Formula	Symmetry	Method	Remark	top zone-centre optical mode [cm⁻¹]	lab value
zinc-blende AlP	F-43m	DFT-PBEsol	without LO-TO splitting	436	zone-centre TO phonon 54.62 meV, or 440.5 cm⁻¹ (zincblende, 300 K)